First-principles data

Q: What does r2SCAN give for a neutral Au vacancy (site 1 of 4) in Pt2PdAu9 (space group P4/mmm) (24-atom cell)?
A: The mean outward displacement of first-shell atoms from the defect site is -0.043 Å and the largest displacement magnitude among host-lattice atoms is 0.068 Å.

Task: estimate the r2SCAN result for the neutral point defect v<sub>Sc</sub> in scandium ruthenium lead oxide (ScRuPb<sub>2</sub>O<sub>6</sub>) (space group No. 14) (40-atom supercell) (remark: not the ground state).
Answer: N(E) within ~0.4 eV of E<sub>F</sub> 0.222 states/eV per atom, spin polarisation near the Fermi level 69.30 %, total spin magnetic moment of the cell 8.991 μB and largest local magnetic moment (spin contribution) 1.645 μB

Task: estimate the vdW-DF-cx result for a 2D sheet of lanthanum platinum iodide (LaPtI) (space group No. 164) (1-layer-thick film).
Answer: VBM depth below vacuum 4.99 eV

Task: estimate the r2SCAN result for the (0001) facet of iridium zinc germanide (IrZn<sub>2</sub>Ge) (space group No. 194) (film 8.2 angstroms in thickness).
Answer: work function 3.90 eV